Calculated properties

Task: estimate the r2SCAN result for a (10-10) film of CrIr5 (about 12 Å thick ({11-20} on the underlying hexagonal axes), with Ni for the outermost Ir) (remark: doubtful: the cells may be in different spin or electronic states, so their differences needn't come from the stated change).
Answer: WF 4.43 eV

Q: What does PBEsol give for Au on the Ir site (site 1 of 2) in Al2NiIr2MnTi2 (#115) (substituted fraction x = 1/8)?
A: The ΔE$_{sub}$ is 1.61 eV.

Q: What does r2SCAN give for Sr substituting for La (16-fold site) in La2Pd5Zn2 (P4/mmm) (1 in 8)?
A: The lattice parameter a is 4.261 Å, the lattice parameter c is 9.371 Å, the mean dopant-site bond length (CN = 16) is 3.316 Å and the change in average atomic volume is 0.102 %.

Task: estimate the PBEsol result for the (100) surface of AgSn4Sb5 (I4/mmm) (8.5 Å film) (remark: doubtful: this method may have relaxed the cell to another structure than the given one).
Answer: WF 4.57 eV

Task: estimate the PBE0 result for substitutional indium on the hafnium site (site 2 of 4) in Hf$_4$S$_3$Se$_7$Sn (P3m1) (1 in 12) (remark: doubtful: a missing or small moment may come from starting with too little spin, or none).
Answer: calculated largest E$_g$ near the Fermi energy 1.174 eV, calculated ε(lowest unoccupied) − ε(highest occupied) 0.000 eV, net spin magnetization integrated over the cell 0.000 Bohr magnetons and highest spin magnetic moment among all atomic sites 0.000 Bohr magnetons

Q: What does PBEsol give for substitutional lutetium on the uranium site in Pt$_2$Si$_2$U (Fmmm) (1 in 6)?
A: The lattice parameter a is 5.547 Å, the b-axis lattice constant is 5.818 Å, the lattice parameter c is 10.22 Å, the mean dopant-site bond length (CN = 16) is 3.148 Å and the change in average atomic volume is -0.105 %.

Task: estimate the PET-OMat-S (machine-learned potential) result for substitutional zinc on the platinum site in Cu3Au-type Pt$_3$Sn (1 in 24).
Answer: ΔE$_{sub}$ -0.03 eV

Q: What does HSE06 give for substitutional antimony on the titanium site in Ba$_3$HfO$_9$Ti$_2$ (P$\bar{3}$m1) (1 in 6) (remark: doubtful: it includes the strain energy of another functional's geometry)?
A: The ΔE$_{sub}$ is 6.66 eV.